Relaxed structures from a DFT study of the reaction O-Ni(acac)* + H2 → O-NiH* + Hacac (co-reactant's ligand exchange; following O-H* + Ni(acac)2 → O-Ni(acac)* + Hacac; the grafted Ni is bonded to one O and one OH of the surface) on α-cristobalite SiO2(101) with 4.9 single silanols per nm²

They can include metastable forms and reference structures, such as a clean host or a free molecule. Learned potentials proposed many of the starting structures, and made any amorphous part.

A slab (C5H22NiO66Si32), relaxed in r2SCAN+rVV10 with the first 40 atoms held:
126
Lattice="12.8567 0 0 -2.0524 12.6918 0 0 0 25" pbc="T T F"
H 7.08 2.814 6
H 3.353 5.987 6
H -0.375 9.16 6
H 8.755 12.333 6
H 1.73 0.184 6.474
H 10.859 3.357 6.474
H 7.132 6.53 6.474
H 3.405 9.703 6.474
O 5.86 1.102 7.332
O 2.133 4.275 7.332
O 11.262 7.448 7.332
O 7.535 10.621 7.332
Si 6.589 2.542 7.355
Si 2.862 5.715 7.355
Si -0.866 8.888 7.355
Si 8.264 12.061 7.355
Si 2.254 0.295 7.843
O 9.267 0.518 7.774
Si 11.383 3.467 7.843
O 5.539 3.691 7.774
Si 7.656 6.64 7.843
O 1.812 6.864 7.774
Si 3.929 9.813 7.843
O 10.941 10.037 7.774
O 0 2.816 7.898
O 9.129 5.989 7.898
O 5.402 9.162 7.898
O 1.675 12.335 7.898
Si 5.232 0.017 8.345
O 2.383 1.84 8.29
Si 1.505 3.19 8.345
O 11.512 5.013 8.29
Si 10.634 6.363 8.345
O 7.785 8.186 8.29
Si 6.907 9.536 8.345
O 4.058 11.358 8.29
O 7.806 2.577 8.414
O 4.078 5.75 8.414
O 0.351 8.923 8.414
O 9.481 12.096 8.414
Si 9.104 1.72 8.852
O 10.407 2.675 8.864
Si 5.376 4.889 8.851
O 6.678 5.848 8.864
Si 1.651 8.065 8.855
O 2.955 9.018 8.862
Si 10.784 11.238 8.858
O -0.778 12.201 8.86
O 5.262 0.707 9.79
O 1.53 3.825 9.829
O 10.653 7 9.827
O 6.878 10.178 9.833
O 5.181 4.29 10.339
O 8.916 1.156 10.36
O 1.463 7.488 10.353
O 10.624 10.672 10.364
O 1.713 11.72 11.127
Si 4.531 0.447 11.197
O 0.01 2.215 11.242
O 9.143 5.38 11.241
Si 0.844 3.605 11.266
Si 9.963 6.779 11.262
O 5.454 8.543 11.312
Si 6.236 9.959 11.296
O 3.509 1.657 11.501
O -0.144 4.844 11.579
O 8.969 8.01 11.584
O 5.217 11.163 11.677
Si 9.376 1.393 11.895
Si 5.623 4.509 11.88
Si 1.915 7.753 11.89
Si -1.758 10.907 11.903
O 10.834 0.78 12.183
O 7.101 3.919 12.156
O 5.733 6.08 12.22
O 3.369 7.114 12.182
O 2.052 9.32 12.209
O -0.284 10.347 12.201
O 5.717 0.533 12.3
O 9.49 2.962 12.257
O -1.695 12.483 12.254
Si 12.386 1.163 12.385
O 1.978 3.587 12.422
Si 8.64 4.33 12.376
O 11.109 6.774 12.406
Si 4.923 7.463 12.408
O 7.428 10 12.392
Si 1.287 10.745 12.384
Si 3.308 2.706 12.721
Si -0.394 5.95 12.736
Si 8.752 9.132 12.735
Si 4.952 12.375 12.712
O 8.31 0.62 12.848
O 4.569 3.72 12.822
O 0.84 6.989 12.84
O 10.028 10.117 12.837
O 1.746 11.525 13.7
O -0.221 1.85 13.847
O 8.869 5.017 13.841
O 5.172 8.05 13.902
H 3.338 0.959 14.12
O 3.02 1.879 14.091
H 6.096 8.184 14.15
H 0.685 1.774 14.178
H -0.383 4.285 14.234
H 9.776 4.978 14.172
O -0.69 5.196 14.155
O 8.403 8.395 14.151
O 4.54 11.789 14.212
H 8.723 7.492 14.26
Ni 2.973 10.717 14.827
H 5.223 11.378 14.762
O 1.654 9.607 15.334
H 0.689 6.849 15.709
H -0.302 8.296 15.924
O 4.251 10.079 15.947
C 1.797 8.615 16.125
C 0.574 7.766 16.292
H 6.209 8.535 16.719
C 4.142 9.03 16.677
C 2.978 8.286 16.795
H 0.435 7.482 17.335
H 2.98 7.414 17.433
C 5.383 8.656 17.423
H 5.254 7.736 17.989
H 5.658 9.464 18.104

A slab (C5H22NiO66Si32), relaxed in r2SCAN+rVV10 with the first 40 atoms held:
126
Lattice="12.8567 0 0 -2.0524 12.6918 0 0 0 25" pbc="T T F"
H 7.08 2.814 6
H 3.353 5.987 6
H -0.375 9.16 6
H 8.755 12.333 6
H 1.73 0.184 6.474
H 10.859 3.357 6.474
H 7.132 6.53 6.474
H 3.405 9.703 6.474
O 5.86 1.102 7.332
O 2.133 4.275 7.332
O 11.262 7.448 7.332
O 7.535 10.621 7.332
Si 6.589 2.542 7.355
Si 2.862 5.715 7.355
Si -0.866 8.888 7.355
Si 8.264 12.061 7.355
Si 2.254 0.295 7.843
O 9.267 0.518 7.774
Si 11.383 3.467 7.843
O 5.539 3.691 7.774
Si 7.656 6.64 7.843
O 1.812 6.864 7.774
Si 3.929 9.813 7.843
O 10.941 10.037 7.774
O 0 2.816 7.898
O 9.129 5.989 7.898
O 5.402 9.162 7.898
O 1.675 12.335 7.898
Si 5.232 0.017 8.345
O 2.383 1.84 8.29
Si 1.505 3.19 8.345
O 11.512 5.013 8.29
Si 10.634 6.363 8.345
O 7.785 8.186 8.29
Si 6.907 9.536 8.345
O 4.058 11.358 8.29
O 7.806 2.577 8.414
O 4.078 5.75 8.414
O 0.351 8.923 8.414
O 9.481 12.096 8.414
Si 9.104 1.72 8.853
O 10.407 2.675 8.864
Si 5.376 4.889 8.851
O 6.678 5.848 8.864
Si 1.651 8.065 8.856
O 2.955 9.018 8.862
Si 10.784 11.238 8.857
O -0.778 12.2 8.861
O 5.265 0.709 9.788
O 1.529 3.823 9.83
O 10.654 6.998 9.827
O 6.879 10.18 9.832
O 5.18 4.288 10.338
O 8.914 1.155 10.361
O 1.466 7.492 10.356
O 10.619 10.671 10.363
O 1.712 11.719 11.112
Si 4.531 0.445 11.193
O 0.005 2.217 11.246
O 9.148 5.375 11.242
Si 0.843 3.604 11.268
Si 9.965 6.776 11.262
O 5.456 8.539 11.304
Si 6.236 9.955 11.294
O 3.508 1.655 11.497
O -0.139 4.848 11.583
O 8.968 8.005 11.583
O 5.215 11.157 11.677
Si 9.372 1.389 11.897
Si 5.621 4.506 11.88
Si 1.914 7.76 11.894
Si -1.762 10.906 11.9
O 10.831 0.777 12.185
O 7.101 3.92 12.156
O 5.729 6.077 12.22
O 3.369 7.123 12.19
O 2.05 9.327 12.214
O -0.287 10.346 12.192
O 5.715 0.528 12.298
O 9.486 2.957 12.263
O -1.699 12.482 12.252
Si 12.383 1.162 12.387
O 1.978 3.583 12.424
Si 8.64 4.328 12.377
O 11.111 6.776 12.407
Si 4.926 7.464 12.407
O 7.428 9.996 12.391
Si 1.282 10.753 12.374
Si 3.308 2.7 12.72
Si -0.392 5.952 12.74
Si 8.751 9.128 12.733
Si 4.948 12.368 12.713
O 8.306 0.612 12.849
O 4.569 3.715 12.822
O 0.839 6.995 12.844
O 10.027 10.113 12.836
O 1.734 11.552 13.682
O 8.869 5.017 13.841
O -0.223 1.844 13.85
O 5.191 8.055 13.897
H 3.332 0.945 14.106
O 3.024 1.868 14.087
H 6.12 8.181 14.134
O 8.401 8.39 14.148
H 0.684 1.767 14.18
H -0.378 4.292 14.242
H 9.776 4.978 14.172
O -0.696 5.198 14.157
O 4.529 11.778 14.211
H 8.719 7.486 14.256
Ni 2.941 10.726 14.816
H 5.207 11.351 14.755
O 1.598 9.64 15.305
H -0.237 8.053 15.441
O 4.198 10.051 15.936
C 1.726 8.611 16.05
H 0.678 6.746 16.231
C 0.469 7.815 16.233
C 4.076 8.972 16.618
C 2.905 8.229 16.693
H 6.132 8.438 16.659
H 0.015 8.071 17.194
H 2.898 7.327 17.287
C 5.306 8.558 17.362
H 5.156 7.629 17.905
H 5.591 9.346 18.063

A slab (C5H22NiO66Si32), relaxed in r2SCAN+rVV10 with the first 40 atoms held:
126
Lattice="12.8567 0 0 -2.0524 12.6918 0 0 0 25" pbc="T T F"
H 7.08 2.814 6
H 3.353 5.987 6
H -0.375 9.16 6
H 8.755 12.333 6
H 1.73 0.184 6.474
H 10.859 3.357 6.474
H 7.132 6.53 6.474
H 3.405 9.703 6.474
O 5.86 1.102 7.332
O 2.133 4.275 7.332
O 11.262 7.448 7.332
O 7.535 10.621 7.332
Si 6.589 2.542 7.355
Si 2.862 5.715 7.355
Si -0.866 8.888 7.355
Si 8.264 12.061 7.355
Si 2.254 0.295 7.843
O 9.267 0.518 7.774
Si 11.383 3.467 7.843
O 5.539 3.691 7.774
Si 7.656 6.64 7.843
O 1.812 6.864 7.774
Si 3.929 9.813 7.843
O 10.941 10.037 7.774
O 0 2.816 7.898
O 9.129 5.989 7.898
O 5.402 9.162 7.898
O 1.675 12.335 7.898
Si 5.232 0.017 8.345
O 2.383 1.84 8.29
Si 1.505 3.19 8.345
O 11.512 5.013 8.29
Si 10.634 6.363 8.345
O 7.785 8.186 8.29
Si 6.907 9.536 8.345
O 4.058 11.358 8.29
O 7.806 2.577 8.414
O 4.078 5.75 8.414
O 0.351 8.923 8.414
O 9.481 12.096 8.414
Si 9.104 1.72 8.853
O 10.406 2.674 8.864
Si 5.374 4.889 8.85
O 6.678 5.846 8.866
Si 1.65 8.066 8.851
O 2.956 9.017 8.863
Si 10.786 11.239 8.856
O -0.777 12.202 8.86
O 5.273 0.713 9.788
O 1.539 3.829 9.827
O 10.637 6.988 9.835
O 6.888 10.164 9.838
O 5.157 4.293 10.335
O 1.451 7.489 10.346
O 8.918 1.145 10.359
O 10.643 10.672 10.363
O 1.766 11.693 11.118
Si 4.561 0.432 11.198
O 0.023 2.213 11.23
Si 0.86 3.6 11.266
O 9.167 5.379 11.302
Si 9.98 6.781 11.293
O 5.479 8.524 11.344
Si 6.275 9.932 11.31
O 3.522 1.621 11.521
O -0.122 4.837 11.597
O 8.997 8.016 11.632
O 5.24 11.129 11.688
Si 9.399 1.378 11.889
Si 5.636 4.474 11.869
Si 1.94 7.731 11.872
Si -1.716 10.915 11.892
O 7.11 3.854 12.079
O 3.395 7.071 12.113
O 10.86 0.758 12.158
O 5.764 6.039 12.245
O 2.101 9.294 12.215
O -0.241 10.344 12.179
O -1.645 12.493 12.236
O 5.751 0.515 12.296
O 9.508 2.943 12.255
Si 12.408 1.157 12.37
O 2 3.568 12.417
Si 8.628 4.296 12.387
O 11.151 6.771 12.411
Si 4.944 7.413 12.403
O 7.464 9.984 12.401
Si 1.331 10.721 12.369
Si 3.323 2.685 12.727
Si 4.984 12.354 12.704
O 4.591 3.688 12.823
Si -0.359 5.946 12.752
O 0.88 6.983 12.845
Si 8.811 9.154 12.78
O 10.08 10.147 12.843
O 8.344 0.591 12.852
O 1.798 11.496 13.691
O -0.217 1.841 13.835
O 8.717 4.912 13.885
O 5.262 7.906 13.92
H 3.352 0.957 14.143
O 3.029 1.873 14.106
H 0.688 1.777 14.171
H -0.415 4.272 14.236
O -0.606 5.216 14.188
H 9.579 5.206 14.197
O 4.567 11.751 14.207
O 8.647 8.498 14.254
H 4.848 8.704 14.272
H 7.87 7.941 14.369
Ni 3.017 10.642 14.777
H 5.279 11.431 14.779
O 1.666 9.583 15.306
H 0.497 6.999 15.661
O 4.306 9.885 15.817
H -0.375 8.466 16.104
C 1.75 8.635 16.153
C 0.491 7.852 16.346
H 6.065 8.065 16.632
C 4.129 8.914 16.653
C 2.913 8.288 16.855
H 0.417 7.465 17.361
C 5.367 8.477 17.364
H 2.862 7.471 17.559
H 5.852 9.336 17.83
H 5.155 7.72 18.116

A slab (C5H22NiO66Si32), relaxed in r2SCAN+rVV10 with the first 40 atoms held:
126
Lattice="12.8567 0 0 -2.0524 12.6918 0 0 0 25" pbc="T T F"
H 7.08 2.814 6
H 3.353 5.987 6
H -0.375 9.16 6
H 8.755 12.333 6
H 1.73 0.184 6.474
H 10.859 3.357 6.474
H 7.132 6.53 6.474
H 3.405 9.703 6.474
O 5.86 1.102 7.332
O 2.133 4.275 7.332
O 11.262 7.448 7.332
O 7.535 10.621 7.332
Si 6.589 2.542 7.355
Si 2.862 5.715 7.355
Si -0.866 8.888 7.355
Si 8.264 12.061 7.355
Si 2.254 0.294 7.843
O 9.266 0.518 7.774
Si 11.383 3.467 7.843
O 5.539 3.691 7.774
Si 7.656 6.64 7.843
O 1.812 6.864 7.774
Si 3.929 9.813 7.843
O 10.942 10.037 7.774
O 0 2.816 7.898
O 9.129 5.989 7.898
O 5.402 9.162 7.898
O 1.675 12.335 7.898
Si 5.232 0.017 8.345
O 2.383 1.84 8.29
Si 1.505 3.19 8.345
O 11.512 5.013 8.29
Si 10.634 6.363 8.345
O 7.785 8.186 8.29
Si 6.907 9.536 8.345
O 4.058 11.358 8.29
O 7.806 2.577 8.414
O 4.078 5.75 8.414
O 0.351 8.923 8.414
O 9.48 12.096 8.414
Si 9.108 1.719 8.852
O 10.407 2.678 8.864
Si 5.379 4.894 8.854
O 6.681 5.849 8.863
Si 1.65 8.066 8.857
O 2.954 9.019 8.862
Si 10.775 11.237 8.851
O -0.775 12.189 8.865
O 5.225 0.614 9.849
O 1.526 3.849 9.813
O 10.656 7.007 9.823
O 6.956 10.18 9.817
O 10.523 10.663 10.337
O 8.939 1.149 10.355
O 5.206 4.335 10.364
O 1.463 7.507 10.363
O 0.101 2.169 11.234
O 9.168 5.374 11.241
O 5.437 8.56 11.218
Si 6.256 9.958 11.243
Si 4.597 0.422 11.328
Si 0.853 3.602 11.251
Si 9.974 6.78 11.259
O 1.723 11.729 11.403
O 5.265 11.195 11.534
O 3.629 1.68 11.648
O -0.186 4.797 11.577
O 8.963 7.993 11.587
Si 9.418 1.383 11.885
Si 5.662 4.579 11.9
Si 1.913 7.729 11.906
Si 11.046 10.854 11.857
O -0.357 10.19 12.001
O 10.889 0.787 12.157
O 9.512 2.956 12.24
O 7.124 3.961 12.197
O 3.392 7.125 12.16
O -1.664 12.42 12.232
O 5.782 6.152 12.25
O 2.016 9.282 12.315
O 5.794 0.442 12.424
Si 12.45 1.122 12.373
O 2.017 3.659 12.368
Si 8.682 4.329 12.385
O 11.127 6.782 12.396
Si 4.935 7.522 12.365
O 7.396 9.961 12.391
Si 1.132 10.642 12.469
Si -0.405 5.915 12.731
Si 8.724 9.108 12.74
Si 5.074 12.268 12.733
O 8.365 0.614 12.84
Si 3.337 2.814 12.766
O 0.866 6.905 12.833
O 9.991 10.104 12.838
O 4.602 3.826 12.862
O -0.142 1.798 13.834
O 5.182 8.229 13.82
O 8.943 4.994 13.854
O 1.104 11.194 13.964
H 0.777 1.767 14.141
H 9.868 4.983 14.143
O -0.759 5.172 14.142
H 6.1 8.209 14.129
H 4.985 10.507 14.105
O 4.922 11.47 14.141
O 2.948 2.159 14.197
O 8.367 8.368 14.151
H -0.378 4.298 14.284
H 8.747 7.495 14.297
H 3.538 1.471 14.559
H 6.316 2.469 14.7
O 4.743 0.421 15.294
Ni 2.283 11.376 15.283
C 5.943 2.386 15.725
H 5.02 2.966 15.769
C 5.667 0.948 16.028
H 6.677 2.803 16.408
O 3.275 10.878 16.668
C 6.377 0.266 17.004
C 4.125 11.603 17.282
H 7.131 0.803 17.559
H 5.578 10.167 17.837
C 4.932 10.9 18.326
H 5.545 11.592 18.895
H 4.269 10.35 18.996

A slab (C5H24NiO66Si32), relaxed in r2SCAN+rVV10 with the first 40 atoms held:
128
Lattice="12.8567 0 0 -2.0524 12.6918 0 0 0 25" pbc="T T F"
H 7.08 2.814 6
H 3.353 5.987 6
H -0.375 9.16 6
H 8.755 12.333 6
H 1.73 0.184 6.474
H 10.859 3.357 6.474
H 7.132 6.53 6.474
H 3.405 9.703 6.474
O 5.86 1.102 7.332
O 2.133 4.275 7.332
O 11.262 7.448 7.332
O 7.535 10.621 7.332
Si 6.589 2.542 7.355
Si 2.862 5.715 7.355
Si -0.866 8.888 7.355
Si 8.264 12.061 7.355
Si 2.254 0.294 7.843
O 9.266 0.518 7.774
Si 11.383 3.467 7.843
O 5.539 3.691 7.774
Si 7.656 6.64 7.843
O 1.812 6.864 7.774
Si 3.929 9.813 7.843
O 10.942 10.037 7.774
O 0 2.816 7.898
O 9.129 5.989 7.898
O 5.402 9.162 7.898
O 1.675 12.335 7.898
Si 5.232 0.017 8.345
O 2.383 1.84 8.29
Si 1.505 3.19 8.345
O 11.512 5.013 8.29
Si 10.634 6.363 8.345
O 7.785 8.186 8.29
Si 6.907 9.536 8.345
O 4.058 11.358 8.29
O 7.806 2.577 8.414
O 4.078 5.75 8.414
O 0.351 8.923 8.414
O 9.48 12.096 8.414
Si 9.108 1.72 8.852
O 10.407 2.678 8.864
Si 5.378 4.893 8.855
O 6.68 5.847 8.864
Si 1.65 8.068 8.857
O 2.957 9.016 8.863
Si 10.776 11.237 8.852
O -0.776 12.19 8.864
O 5.247 0.63 9.84
O 1.525 3.841 9.817
O 10.655 7.001 9.825
O 6.951 10.17 9.823
O 10.532 10.661 10.339
O 8.934 1.151 10.354
O 5.193 4.334 10.363
O 1.452 7.525 10.368
O 0.076 2.163 11.228
O 9.166 5.357 11.236
O 5.456 8.524 11.228
Si 6.257 9.935 11.25
Si 4.584 0.388 11.295
Si 0.851 3.585 11.254
Si 9.971 6.764 11.26
O 1.731 11.678 11.277
O 5.253 11.159 11.548
O 3.596 1.628 11.62
O -0.175 4.79 11.583
O 8.958 7.975 11.59
Si 9.398 1.375 11.89
Si 5.64 4.547 11.905
Si 1.899 7.735 11.912
Si 11.045 10.856 11.864
O -0.352 10.214 12.031
O 10.868 0.779 12.167
O 7.113 3.947 12.185
O 3.377 7.128 12.159
O -1.683 12.421 12.241
O 9.496 2.945 12.26
O 5.745 6.115 12.289
O 5.759 0.4 12.417
Si 12.428 1.123 12.375
O 2.011 3.615 12.376
Si 8.666 4.32 12.383
O 11.122 6.764 12.398
Si 4.925 7.501 12.374
O 2.003 9.28 12.358
O 7.397 9.946 12.398
Si 1.155 10.675 12.436
Si -0.406 5.903 12.737
Si 8.727 9.091 12.743
Si 5.048 12.248 12.732
O 8.336 0.598 12.827
Si 3.323 2.746 12.758
O 0.856 6.908 12.841
O 9.993 10.089 12.835
O 4.593 3.757 12.852
O -0.157 1.807 13.831
O 8.916 5.005 13.846
O 5.155 8.219 13.83
O 1.241 11.383 13.857
H 0.762 1.761 14.138
O -0.748 5.16 14.149
H 5.046 10.509 14.128
O 4.888 11.461 14.148
O 2.938 2.062 14.174
H 9.834 4.979 14.152
H 6.066 8.186 14.156
O 8.381 8.35 14.156
H -0.392 4.271 14.272
H 8.726 7.457 14.275
H 3.467 1.301 14.491
H 6.009 2.452 14.832
H 2.435 9.545 14.902
Ni 2.361 11.116 15.267
O 4.634 0.247 15.377
H 1.776 9.623 15.373
C 5.669 2.302 15.861
H 4.705 2.807 15.945
C 5.511 0.836 16.11
H 6.386 2.749 16.543
O 3.417 10.703 16.691
C 6.293 0.197 17.064
C 4.172 11.521 17.316
H 6.994 0.79 17.633
H 5.801 10.286 17.867
C 5.039 10.892 18.362
H 4.443 10.221 18.981
H 5.529 11.637 18.984

A slab (C5H24NiO66Si32), relaxed in r2SCAN+rVV10 with the first 40 atoms held:
128
Lattice="12.8567 0 0 -2.0524 12.6918 0 0 0 25" pbc="T T F"
H 7.08 2.814 6
H 3.353 5.987 6
H -0.375 9.16 6
H 8.755 12.333 6
H 1.73 0.184 6.474
H 10.859 3.357 6.474
H 7.132 6.53 6.474
H 3.405 9.703 6.474
O 5.86 1.102 7.332
O 2.133 4.275 7.332
O 11.262 7.448 7.332
O 7.535 10.621 7.332
Si 6.589 2.542 7.355
Si 2.862 5.715 7.355
Si -0.866 8.888 7.355
Si 8.264 12.061 7.355
Si 2.254 0.294 7.843
O 9.266 0.518 7.774
Si 11.383 3.467 7.843
O 5.539 3.691 7.774
Si 7.656 6.64 7.843
O 1.812 6.864 7.774
Si 3.929 9.813 7.843
O 10.942 10.037 7.774
O 0 2.816 7.898
O 9.129 5.989 7.898
O 5.402 9.162 7.898
O 1.675 12.335 7.898
Si 5.232 0.017 8.345
O 2.383 1.84 8.29
Si 1.505 3.19 8.345
O 11.512 5.013 8.29
Si 10.634 6.363 8.345
O 7.785 8.186 8.29
Si 6.907 9.536 8.345
O 4.058 11.358 8.29
O 7.806 2.577 8.414
O 4.078 5.75 8.414
O 0.351 8.923 8.414
O 9.48 12.096 8.414
Si 9.105 1.72 8.852
O 10.407 2.675 8.865
Si 5.376 4.889 8.852
O 6.678 5.848 8.864
Si 1.651 8.066 8.855
O 2.956 9.017 8.863
Si 10.784 11.237 8.858
O -0.779 12.201 8.861
O 5.261 0.702 9.793
O 1.528 3.825 9.829
O 10.65 7.003 9.825
O 6.883 10.178 9.832
O 5.183 4.294 10.341
O 8.917 1.154 10.359
O 1.459 7.494 10.355
O 10.624 10.664 10.361
O 1.713 11.719 11.14
Si 4.532 0.445 11.202
O 0.007 2.22 11.249
O 9.142 5.384 11.241
Si 0.844 3.608 11.268
Si 9.959 6.784 11.26
O 5.453 8.545 11.309
Si 6.236 9.96 11.293
O 3.512 1.658 11.506
O -0.143 4.849 11.581
O 8.965 8.014 11.584
O 5.219 11.167 11.667
Si 9.379 1.394 11.892
Si 5.626 4.513 11.883
Si 1.914 7.755 11.891
Si -1.758 10.904 11.899
O 10.836 0.779 12.183
O 7.104 3.924 12.16
O 5.734 6.084 12.226
O 3.369 7.111 12.174
O 2.056 9.319 12.222
O -0.286 10.339 12.199
O -1.691 12.482 12.234
O 5.715 0.528 12.308
O 9.492 2.963 12.25
Si 12.389 1.159 12.385
O 1.981 3.592 12.421
Si 8.644 4.332 12.376
O 11.108 6.783 12.401
Si 4.921 7.465 12.405
O 7.424 10.002 12.395
Si 1.282 10.741 12.392
Si 3.31 2.71 12.722
Si -0.398 5.956 12.733
Si 8.749 9.135 12.735
Si 4.957 12.373 12.71
O 8.311 0.623 12.846
O 4.571 3.723 12.824
O 0.84 6.99 12.842
O 10.024 10.122 12.835
O 1.727 11.509 13.719
O 8.881 5.014 13.841
O -0.214 1.827 13.853
O 5.156 8.062 13.899
H 3.333 0.966 14.126
O 3.021 1.887 14.095
H 0.688 1.731 14.19
H 9.791 4.978 14.165
O -0.71 5.214 14.155
H 6.079 8.198 14.152
O 8.401 8.399 14.152
O 4.554 11.775 14.205
H -0.35 4.327 14.274
H 8.73 7.501 14.267
Ni 2.97 10.705 14.848
H 5.241 11.366 14.752
H -0.452 11.715 15.116
O 1.65 9.591 15.406
H -1.11 11.957 15.37
H 0.413 7.18 15.538
O 4.269 10.082 15.975
C 1.808 8.621 16.221
C 0.584 7.785 16.431
H -0.284 8.433 16.555
H 6.219 8.485 16.715
C 4.17 9.044 16.719
C 3.002 8.307 16.875
H 0.686 7.123 17.288
C 5.424 8.666 17.442
H 3.017 7.45 17.532
H 5.288 7.778 18.054
H 5.748 9.496 18.072

A slab (C5H24NiO66Si32), relaxed in r2SCAN+rVV10 with the first 40 atoms held:
128
Lattice="12.8567 0 0 -2.0524 12.6918 0 0 0 25" pbc="T T F"
H 7.08 2.814 6
H 3.353 5.987 6
H -0.375 9.16 6
H 8.755 12.333 6
H 1.73 0.184 6.474
H 10.859 3.357 6.474
H 7.132 6.53 6.474
H 3.405 9.703 6.474
O 5.86 1.102 7.332
O 2.133 4.275 7.332
O 11.262 7.448 7.332
O 7.535 10.621 7.332
Si 6.589 2.542 7.355
Si 2.862 5.715 7.355
Si -0.866 8.888 7.355
Si 8.264 12.061 7.355
Si 2.254 0.294 7.843
O 9.266 0.518 7.774
Si 11.383 3.467 7.843
O 5.539 3.691 7.774
Si 7.656 6.64 7.843
O 1.812 6.864 7.774
Si 3.929 9.813 7.843
O 10.942 10.037 7.774
O 0 2.816 7.898
O 9.129 5.989 7.898
O 5.402 9.162 7.898
O 1.675 12.335 7.898
Si 5.232 0.017 8.345
O 2.383 1.84 8.29
Si 1.505 3.19 8.345
O 11.512 5.013 8.29
Si 10.634 6.363 8.345
O 7.785 8.186 8.29
Si 6.907 9.536 8.345
O 4.058 11.358 8.29
O 7.806 2.577 8.414
O 4.078 5.75 8.414
O 0.351 8.923 8.414
O 9.48 12.096 8.414
Si 10.776 11.238 8.847
Si 9.107 1.72 8.854
O 10.409 2.676 8.863
Si 5.377 4.891 8.856
O 6.68 5.847 8.864
Si 1.648 8.065 8.853
O 2.954 9.016 8.865
O -0.774 12.189 8.867
O 5.265 0.649 9.827
O 1.547 3.841 9.817
O 10.672 7.009 9.822
O 6.911 10.156 9.838
O 10.529 10.666 10.335
O 8.942 1.159 10.361
O 5.19 4.314 10.355
O 1.432 7.495 10.35
O 0.148 2.13 11.219
O 9.208 5.336 11.208
Si 4.636 0.394 11.287
Si 0.899 3.565 11.26
Si 10.001 6.747 11.257
O 5.494 8.528 11.338
Si 6.286 9.941 11.31
O 1.834 11.656 11.292
O 3.592 1.587 11.612
O -0.145 4.749 11.606
O 8.988 7.95 11.609
O 5.296 11.164 11.665
Si 11.088 10.838 11.841
Si 9.441 1.376 11.889
Si 5.67 4.518 11.89
Si 1.927 7.685 11.88
O -0.299 10.193 11.95
O 10.917 0.768 12.127
O 7.151 3.916 12.121
O 3.393 7.044 12.069
O 9.551 2.945 12.266
O 5.774 6.081 12.274
O 2.042 9.232 12.312
O -1.633 12.395 12.256
O 5.808 0.455 12.395
Si 12.472 1.099 12.357
O 2.059 3.596 12.384
Si 8.692 4.308 12.357
O 11.158 6.739 12.391
Si 4.918 7.447 12.405
O 7.482 9.949 12.405
Si 1.213 10.631 12.389
Si -0.377 5.877 12.743
Si 3.37 2.713 12.752
O 4.638 3.711 12.844
O 0.881 6.89 12.84
Si 8.792 9.074 12.76
O 10.078 10.057 12.842
Si 5.082 12.308 12.802
O 8.412 0.604 12.858
O -0.129 1.788 13.819
O 8.905 5.026 13.811
O 4.984 8.046 13.91
O 1.275 11.288 13.851
H 0.803 1.791 14.089
O 3.006 2.003 14.171
H 9.81 4.992 14.152
O -0.711 5.15 14.166
H 8.657 7.392 14.219
O 8.523 8.348 14.194
H 5.829 8.376 14.231
H 3.196 1.062 14.297
H -0.389 4.247 14.268
O 4.905 11.672 14.279
H 0.036 9.187 14.357
H 4.041 11.292 14.47
H 0.667 9.191 14.873
Ni 0.019 10.648 15.042
O -0.225 12.36 15.593
O -1.266 9.898 16.07
H 1.698 2.033 16.214
C 0.91 0.049 16.405
H 9.087 9.212 16.481
H -0.027 1.948 16.676
C 10.706 10.541 16.736
C 0.957 1.495 16.801
C 10.729 11.917 16.938
C 9.621 9.687 17.307
H 9.964 12.364 17.556
H 1.223 1.569 17.858
H 10.06 8.892 17.911
H 8.925 10.267 17.908
